DFT results

r²SCAN+rVV10 gives cubic Cs3Sb (Fm-3m) an electrons per atom (filled shells, Cs 5p) of 5.9, a band centre from the valence band top (filled shells, Cs 5p) of -10.09 eV, an electrons per atom (filled shells, Sb 5s) of 1.8, a band centre from the valence band top (filled shells, Sb 5s) of -7.19 eV, an electrons per atom (filled shells, Sb 5p) of 4.8 and a band centre from the valence band top (filled shells, Sb 5p) of -0.45 eV. DFT (r2SCAN) predicts that La3Pd4Ge2Si2 (Immm) has an electrons per atom (filled shells, La 5d) of 2.0, a band centre from the Fermi level (filled shells, La 5d) of -2.36 eV, an electrons per atom (filled shells, La 4f) of 0.2, a band centre from the Fermi level (filled shells, La 4f) of -1.84 eV, an electrons per atom (filled shells, Pd 4d) of 9.2 and a band centre from the Fermi level (filled shells, Pd 4d) of -3.49 eV. DFT (r2SCAN) gives LaRhPtGa<sub>2</sub> (No. 129) an electrons per atom (filled shells, Pt 5d) of 8.9, a band centre from the Fermi level (filled shells, Pt 5d) of -3.63 eV, an electrons per atom (filled shells, Ga 4s) of 1.2, a band centre from the Fermi level (filled shells, Ga 4s) of -6.80 eV, an electrons per atom (filled shells, Ga 4p) of 2.0 and a band centre from the Fermi level (filled shells, Ga 4p) of -3.10 eV. DFT (r2SCAN) predicts that Ac<sub>3</sub>AgSiS<sub>7</sub> (No. 173) has an electrons per atom (filled shells, Ag 4d) of 9.8, a band centre from the valence band top (filled shells, Ag 4d) of -3.32 eV, an electrons per atom (filled shells, Ac 6d) of 1.7, an electrons per atom (filled shells, Ac 5f) of 0.5, a band centre from the valence band top (filled shells, Ac 5f) of -2.49 eV and an electrons per atom (filled shells, Si 3p) of 2.2. DFT (r2SCAN) gives BaNiAs (No. 198) an electrons per atom (filled shells, Ba 5p) of 6.0, a band centre from the Fermi level (filled shells, Ba 5p) of -13.89 eV, an electrons per atom (filled shells, Ni 3d) of 9.0, a band centre from the Fermi level (filled shells, Ni 3d) of -1.74 eV, an electrons per atom (filled shells, As 4s) of 1.7 and a band centre from the Fermi level (filled shells, As 4s) of -11.02 eV. DFT (r2SCAN) gives KPb2F5 (Cmcm) an electrons per atom (filled shells, K 3p) of 6.0, a band centre from the valence band top (filled shells, K 3p) of -11.32 eV, an electrons per atom (filled shells, Pb 6s) of 1.9, a band centre from the valence band top (filled shells, Pb 6s) of -5.05 eV, an electrons per atom (filled shells, Pb 6p) of 0.7 and a band centre from the valence band top (filled shells, Pb 6p) of -3.60 eV. r²SCAN+rVV10 gives C<sub>20</sub>H<sub>8</sub>NiS<sub>12</sub> (No. 2) an electrons per atom (filled shells, Ni 3d) of 8.7, a band centre from the Fermi level (filled shells, Ni 3d) of -2.34 eV, an electrons per atom (filled shells, C 2p) of 3.0, an electrons per atom (filled shells, H 1s) of 0.7, a band centre from the Fermi level (filled shells, H 1s) of -7.21 eV and an electrons per atom (filled shells, S 3p) of 4.0. DFT (r2SCAN) gives Zr<sub>3</sub>Al<sub>3</sub>C (No. 227) an electrons per atom (filled shells, Zr 4d) of 3.0, a band centre from the Fermi level (filled shells, Zr 4d) of -2.00 eV, an electrons per atom (filled shells, Al 3p) of 2.3, an electrons per atom (filled shells, C 2p) of 3.2 and a band centre from the Fermi level (filled shells, C 2p) of -2.88 eV. DFT (r2SCAN) predicts that Mg3Au4 (R-3) has an electrons per atom (filled shells, Au 5d) of 9.8 and a band centre from the Fermi level (filled shells, Au 5d) of -4.92 eV. DFT (r2SCAN) predicts that CmTaO<sub>4</sub> (No. 13) has an electrons per atom (filled shells, O 2p) of 4.8 and a band centre from the valence band top (filled shells, O 2p) of -2.94 eV. r²SCAN+rVV10 predicts that SrSn<sub>2</sub>Sb (No. 123) has an electrons per atom (filled shells, Sn 5s) of 1.7, a band centre from the Fermi level (filled shells, Sn 5s) of -6.83 eV, an electrons per atom (filled shells, Sn 5p) of 2.6, a band centre from the Fermi level (filled shells, Sn 5p) of -2.73 eV, an electrons per atom (filled shells, Sb 5s) of 1.8 and a band centre from the Fermi level (filled shells, Sb 5s) of -9.19 eV. DFT (r2SCAN) predicts that BaFeAsO (No. 129) has an electrons per atom (filled shells, Ba 5p) of 5.8, a band centre from the Fermi level (filled shells, Ba 5p) of -10.67 eV, an electrons per atom (filled shells, Fe 3d) of 6.6, a band centre from the Fermi level (filled shells, Fe 3d) of -3.27 eV, an electrons per atom (filled shells, As 4s) of 1.8 and a band centre from the Fermi level (filled shells, As 4s) of -11.14 eV. r²SCAN+rVV10 gives Tl<sub>2</sub>AgNp<sub>3</sub>S<sub>8</sub> (No. 8) an electrons per atom (filled shells, Np 5f) of 3.9, a band centre from the valence band top (filled shells, Np 5f) of -0.90 eV, an electrons per atom (filled shells, S 3p) of 4.5 and a band centre from the valence band top (filled shells, S 3p) of -2.29 eV. DFT (r2SCAN) gives Co<sub>2</sub>Ni<sub>9</sub>Pd (No. 123) an electrons per atom (filled shells, Co 3d) of 7.7, a band centre from the Fermi level (filled shells, Co 3d) of -3.21 eV, an electrons per atom (filled shells, Ni 3d) of 8.8, a band centre from the Fermi level (filled shells, Ni 3d) of -2.39 eV, an electrons per atom (filled shells, Pd 4d) of 9.3 and a band centre from the Fermi level (filled shells, Pd 4d) of -3.71 eV. DFT (r2SCAN) predicts that KBeH3 (P21/c) has an electrons per atom (filled shells, K 3p) of 6.0, a band centre from the valence band top (filled shells, K 3p) of -12.37 eV, an electrons per atom (filled shells, H 1s) of 1.1 and a band centre from the valence band top (filled shells, H 1s) of -1.77 eV. DFT (r2SCAN) predicts that TaVAl (No. 74) has an electrons per atom (filled shells, Ta 5d) of 4.0, a band centre from the Fermi level (filled shells, Ta 5d) of -1.76 eV, an electrons per atom (filled shells, V 3d) of 4.0, a band centre from the Fermi level (filled shells, V 3d) of -1.45 eV, an electrons per atom (filled shells, Al 3p) of 2.5 and a band centre from the Fermi level (filled shells, Al 3p) of -3.11 eV. DFT (r2SCAN) predicts that Ba2Au3Zn4Bi (P-4m2) has an electrons per atom (filled shells, Bi 6s) of 1.9, a band centre from the Fermi level (filled shells, Bi 6s) of -11.20 eV, an electrons per atom (filled shells, Bi 6p) of 4.3 and a band centre from the Fermi level (filled shells, Bi 6p) of -2.98 eV. DFT (r2SCAN) gives Sr3Rh3Cu8 (Immm) an electrons per atom (filled shells, Rh 4d) of 8.8, a band centre from the Fermi level (filled shells, Rh 4d) of -1.75 eV, an electrons per atom (filled shells, Cu 3d) of 9.8 and a band centre from the Fermi level (filled shells, Cu 3d) of -2.83 eV. DFT (r2SCAN) gives Y<sub>3</sub>Ir<sub>2</sub> (No. 164) an electrons per atom (filled shells, Y 4d) of 2.0, a band centre from the Fermi level (filled shells, Y 4d) of -2.24 eV, an electrons per atom (filled shells, Ir 5d) of 8.1 and a band centre from the Fermi level (filled shells, Ir 5d) of -2.43 eV. DFT (r2SCAN) gives Ta<sub>2</sub>IrB<sub>2</sub> (No. 71) an electrons per atom (filled shells, Ta 5d) of 3.9, a band centre from the Fermi level (filled shells, Ta 5d) of -3.32 eV, an electrons per atom (filled shells, Ir 5d) of 7.7, a band centre from the Fermi level (filled shells, Ir 5d) of -4.27 eV, an electrons per atom (filled shells, B 2p) of 2.6 and a band centre from the Fermi level (filled shells, B 2p) of -4.78 eV. r²SCAN+rVV10 gives K<sub>2</sub>BaThS<sub>4</sub> (No. 10) an electrons per atom (filled shells, K 3p) of 6.0, a band centre from the valence band top (filled shells, K 3p) of -12.74 eV, an electrons per atom (filled shells, Ba 5p) of 6.0, a band centre from the valence band top (filled shells, Ba 5p) of -11.36 eV, an electrons per atom (filled shells, Th 6d) of 2.2 and an electrons per atom (filled shells, Th 5f) of 0.6. DFT (r2SCAN) gives CaSn<sub>2</sub>F<sub>11</sub> (No. 72) an electrons per atom (filled shells, Sn 5s) of 0.5, a band centre from the valence band top (filled shells, Sn 5s) of -5.94 eV, an electrons per atom (filled shells, Sn 5p) of 0.6, a band centre from the valence band top (filled shells, Sn 5p) of -3.35 eV, an electrons per atom (filled shells, F 2p) of 5.6 and a band centre from the valence band top (filled shells, F 2p) of -1.69 eV. DFT (r2SCAN) predicts that Au<sub>2</sub>P<sub>7</sub> (No. 12) has an electrons per atom (filled shells, Au 5d) of 9.6, a band centre from the valence band top (filled shells, Au 5d) of -4.75 eV, an electrons per atom (filled shells, P 3p) of 3.4 and a band centre from the valence band top (filled shells, P 3p) of -5.16 eV. DFT (r2SCAN) predicts that Zr10GaSb6 (P-31m) has an electrons per atom (filled shells, Sb 5s) of 1.5, a band centre from the Fermi level (filled shells, Sb 5s) of -10.44 eV, an electrons per atom (filled shells, Sb 5p) of 3.5 and a band centre from the Fermi level (filled shells, Sb 5p) of -3.84 eV.